Compound; System; Functional; Remark; Result
atomic H adsorbed on Ni-terminated δ-Ni2Si(100) (axes b < a < c) precovered with 1.9 (EtCp) per nm²; 1.57 nm² cell; r²SCAN+rVV10//rev-vdW-DF2; the same calculation in rev-vdW-DF2 missed its lab check on clean surfaces; formation energy E_f with respect to gaseous H₂ -0.19 eV
Ga(OH)₂(H₂O)-OZn(OH)(H₂O)₂ (solvent: water); before any attack on the bond shown by the dash, its lowest tautomer has a proton moved; B3LYP-D4/C-PCM; -; d(Ga–O) for the bond to the leaving group 1.907 Å
SiO₂/Si(001) stack (structure 2); "O vacancy (charge 0; 0.2 Å into the amorphous SiO2 from the interface; nearest its centre are Si at 1.3 Å, Si at 1.4 Å and O at 2.3 Å) in a stack"; PBEsol on HSE06 geometries; "atoms' shifts narrowly missed their lab check; one small model of the interface"; "defect-induced initial-state Si 2p binding-energy shift for one atom 4.1 Å from the defect center (lower-valued of 2 site types at that distance) -0.05 eV; initial-state ΔBE(Si 2p) due to the defect (single atom, higher ΔBE of 2 site types 4.1 Å from defect center) 0.12 eV; defect-induced initial-state O 1s core-level shift for one atom 4.1 Å from the defect center -0.03 eV"
the reaction CH3N* → CH2N* + H* on Co/Si-terminated CoSi(100); -; RPBE//rev-vdW-DF2; not checked against measurements; reaction energy with each species adsorbed separately 0.49 eV